Computed values

When CF3COOH/H/Si0.5Ge0.5(100)-(2×1) with 1 ML H, i.e. one H per surface dimer atom (coverage 0.82 per nm², intact) is calculated with RPBE-D3//r2SCAN+rVV10 (remark: not checked against measurements; one random arrangement of the alloy; at best metastable, as a reacted form is lower in r2SCAN+rVV10), the adsorption energy (negative if bound) is -0.25 eV.